Simulation summary

Crystal	Space group	System	Theory	Result
BaAu2PbO4	C2/m	+1.5% biaxial strain in the (001) plane	PBE	lattice parameter along the a axis 12.62 Å; b 3.863 Å; c-axis lattice parameter 6.883 Å; mass density 8.123 g/cm³; mean NN distance 2.111 Å; min. Ba–1NN distance 2.656 Å
In2ZrN2S2	P-6m2, hexagonal	external pressure of 2 GPa	PBE	lattice parameter along the a axis 3.561 Å; c-axis lattice parameter 11.37 Å; mass density 5.494 g/cm³; mean NN distance 2.411 Å; min. Zr–1NN distance 2.056 Å; distance from Zr to its farthest first-shell neighbor 2.056 Å